Simulation summary

amorphous In-Ga oxide (In:Ga = 1:1), O atom (bonded to 3 In and 1 Ga; to 3 In without the defect; 2.46 Å from the defect) at interstitial H (charge -1; as H on metal; nearest metals Ga at 1.5 Å, Ga at 1.7 Å, Ga at 2.9 Å, In at 3.0 Å and In at 3.3 Å) | DFT-r2SCAN (remark: such values missed their lab check; a learned potential made the glass; usually not the lowest form at this charge) | ¹⁷O quadrupolar coupling constant C_Q: 3.14 MHz | η (EFG): 0.03